NbRu4Mo in #12 was studied in r²SCAN, where its ρ equals 11.08 g/cm3, its average nearest-neighbor distance equals 2.594 Å, its lattice parameter along the a axis equals 9.280 Å, its b equals 4.351 Å, its unit-cell parameter c equals 5.407 Å and its conventional-cell β equals 125.5 deg.
Within r²SCAN, Cu5Au5Sn2 in #3 (pressurized to 5 GPa) is found to have a lattice parameter along the a axis of 5.353 Å, a b of 4.652 Å, a unit-cell parameter c of 7.398 Å, a ρ of 13.92 g/cm3, an average nearest-neighbor distance of 2.681 Å and a minimum distance from Sn to its nearest neighbors of 2.678 Å.
Rb2GeBr3Cl2I in #1 was studied in rMGGAC, where its average electron effective mass equals 0.65 m_0.
Within PBEsol, Fe7Ni in #65 ((001)-plane biaxial strain: +1.2%) is found to have a longest center-to-vertex distance in the Ni coordination polyhedron of 2.442 Å and an εzz (z normal to the (001) plane) of -0.931 %.
Within LAK, TaMoN2 in Pmm2 (Pmm2 order with 17% unlike pairs) (remark: doubtful: it includes the strain energy of another functional's geometry) is found to have an E_f of -0.77 eV/atom.
ordered Mg0.25Zn0.75Pt in #139 ((100)-plane biaxial strain: +1.2%) was studied in PET-OMAD-S (machine-learned potential), where its strain energy per atom equals 2.577 meV/atom and its direction-averaged in-plane stress σip (positive for tension) equals 2.483 GPa.
P4SeO7 in P-1 (at 6 GPa) was studied in PBEsol+D3, where its calculated bandgap energy equals 2.74 eV.
Within r²SCAN+D3(BJ), ScPS4 in #2 is found to have a longest center-to-vertex distance in the P coordination polyhedron of 2.054 Å.
C4H3FeO4P in #9 was studied in HSE06+D3 (remark: doubtful), where its average electron effective mass equals 3.40 m_0.
Within PBEsol, RuW3Ni2Ag2Al8 in Fmmm is found to have a B0 of 166 GPa.
Within vdW-DF-C09, ordered InTe0.25S0.75 in #4 is found to have a calculated bandgap energy of 1.13 eV.
Within SevenNet-0 (machine-learned potential), LiYRhSb in F-43m is found to have a Hill-averaged shear modulus GH of 22.00 GPa, a Young's modulus (Voigt–Reuss–Hill average) of 61.88 GPa, an elastic stiffness coefficient c11 of 121.5 GPa, an elastic stiffness coefficient c12 of 105.0 GPa, an elastic stiffness coefficient c44 of 41.33 GPa and a ν_VRH of 0.407.